Computed values

At the HSE level, a Ca<sub>Zn</sub> center in B4 OZn (site fraction 1/18) shows a calculated largest spacing between adjacent energy levels near the Fermi level of 2.644 eV and a calculated HOMO-LUMO energy gap ΔE<sub>HL</sub> of 2.644 eV. In the lab, undoped OZn (P63mc) shows a band gap of 3.44 eV.